C substituting for N (site 2 of 4) in In2AlN3 (R3) (1 in 24) was studied in PBEsol, where its substitution energy E_sub equals 3.77 eV.